Crystal & Symmetry & Case & Theory & Remark & Result \\
\hline
FeCo2Ni9 & P4/mmm & at 2 GPa & DFT-LDA & - & DOS near E_F (about ±0.4 eV) 1.247 states/eV per atom; degree of spin polarisation around E_F -63.61 %; largest local magnetic moment (spin contribution) 2.672 Bohr magnetons; magnetocrystalline anisotropy energy (MAE, easy axis positive) -0.020 meV/atom; volumetric magnetocrystalline anisotropy K_mc (positive for easy axis, negative for easy plane) -0.315 MJ/m³; orbital contribution to the magnetic moment of the most magnetic element 0.058 Bohr magnetons \\
YBaSi4 & P6/mmm & - & DFT (PBEsol) & - & DOS near E_F (about ±0.4 eV) 0.468 states/eV per atom \\
TaNbS4 & Pm & - & rev-vdW-DF2 & - & DOS near E_F (about ±0.4 eV) 0.666 states/eV per atom \\
VHgS2 & Pmc21 & no spin & v2-sregTM & - & DOS near E_F (about ±0.4 eV) 0.597 states/eV per atom \\
MoVS3Se & P3m1 & - & r²SCAN+D3(BJ) & - & DOS near E_F (about ±0.4 eV) 0.184 states/eV per atom; degree of spin polarisation around E_F -43.27 %; largest local magnetic moment (spin contribution) 1.020 Bohr magnetons \\
Ga2Al4Au3La3 & Cm & +3.6% shear strain between [001] and [010] & DFT (PBEsol) & - & DOS near E_F (about ±0.4 eV) 0.519 states/eV per atom; strain energy per atom 2.482 meV/atom; shear stress 1.004 GPa \\
Ru3NbO8 & C2/m & at 20 GPa & DFT-LDA & - & DOS near E_F (about ±0.4 eV) 0.657 states/eV per atom \\
Mo2InGaO8 & Imm2 & - & MN15-L & - & DOS near E_F (about ±0.4 eV) 0.196 states/eV per atom; degree of spin polarisation around E_F 99.40 %; largest local magnetic moment (spin contribution) 1.436 Bohr magnetons \\
AuCu5 & Pmmn & +1.5% uniaxial strain along [001], other dimensions held & DFT (r2SCAN) & - & DOS near E_F (about ±0.4 eV) 0.287 states/eV per atom; strain energy per atom 1.677 meV/atom; longitudinal stress in uniaxial tension (+) or compression (−) 3.256 GPa \\
Hf7P3 & P63mc & - & hybrid DFT (HSE06) & - & DOS near E_F (about ±0.4 eV) 0.600 states/eV per atom \\
PdPt4FeSb & P4/mmm & - & N12 & - & DOS near E_F (about ±0.4 eV) 0.655 states/eV per atom; largest local magnetic moment (spin contribution) 3.130 Bohr magnetons \\
In4NP2Sb & P3m1 & P3m1 order with 30% unlike pairs & DFT (r2SCAN) & - & DOS near E_F (about ±0.4 eV) 0.105 states/eV per atom; E_rel (reference: P3m1 ordering, 40% unlike pairs) 1.517 meV/atom \\
MnFeIr2Co2In2 & P-4m2 & P-4m2 order with 33% unlike pairs & DFT (r2SCAN) & - & DOS near E_F (about ±0.4 eV) 0.469 states/eV per atom; degree of spin polarisation around E_F -11.75 %; largest local magnetic moment (spin contribution) 3.559 Bohr magnetons; E_rel (reference: P-4m2 ordering, 100% unlike pairs) -17.77 meV/atom \\
SnPbO3 & Fd-3m & - & HISS & - & DOS near E_F (about ±0.4 eV) 0.314 states/eV per atom \\
Ni2MnRhSe8 & C2/m & at 2 GPa & rVV10 & not the ground state & DOS near E_F (about ±0.4 eV) 0.478 states/eV per atom; degree of spin polarisation around E_F -9.17 %; largest local magnetic moment (spin contribution) 2.780 Bohr magnetons \\
CuPt6Fe & I4/mmm & - & DFT (PBEsol) & - & DOS near E_F (about ±0.4 eV) 0.996 states/eV per atom; largest local magnetic moment (spin contribution) 3.099 Bohr magnetons \\
Sn5Co2Y4 & C2/m & +1% biaxial strain in the (010) plane, other dimensions held & DFT (PBEsol) & - & DOS near E_F (about ±0.4 eV) 0.679 states/eV per atom; strain energy per atom 2.742 meV/atom; average in-plane stress (tensile positive) 1.855 GPa \\
Co7Ni5 & Pmm2 & +3% uniaxial strain along [001], other dimensions held & hybrid DFT (HSE06) & doubtful: the cell isn't fully relaxed & DOS near E_F (about ±0.4 eV) 0.315 states/eV per atom; degree of spin polarisation around E_F -29.87 %; largest local magnetic moment (spin contribution) 2.267 Bohr magnetons; strain energy per atom -21.00 meV/atom; longitudinal stress in uniaxial tension (+) or compression (−) 2.950 GPa \\
Ti3TaSi4C8 & R3m & at 8 GPa & DFT (r2SCAN) & - & DOS near E_F (about ±0.4 eV) 0.162 states/eV per atom \\
Au7PdCu & P-31m & - & DFT-LDA & - & DOS near E_F (about ±0.4 eV) 0.359 states/eV per atom \\
TaWSSe3 & P-3m1 & at 4 GPa & r²SCAN+D3(BJ)-ATM+SOC & - & DOS near E_F (about ±0.4 eV) 0.309 states/eV per atom \\
AlPu3 & P4mm & +1.2% biaxial strain in the (001) plane & DFT (PBEsol) & - & DOS near E_F (about ±0.4 eV) 2.518 states/eV per atom; largest local magnetic moment (spin contribution) 3.609 Bohr magnetons; strain energy per atom 2.000 meV/atom; average in-plane stress (tensile positive) 1.105 GPa \\
Ta15Co & Cmmm & - & DFT (PBEsol) & - & DOS near E_F (about ±0.4 eV) 1.145 states/eV per atom; G_VRH 61.76 GPa; Young's modulus (Voigt–Reuss–Hill average) 168.6 GPa; Hill-averaged Poisson ratio 0.365; longitudinal sound speed in the polycrystalline material 4.166 km s⁻¹; S-wave velocity of the polycrystalline material 1.920 km s⁻¹ \\
B6PN3Sb2 & P3m1 & - & DFT (PBEsol) & - & DOS near E_F (about ±0.4 eV) 0.203 states/eV per atom \\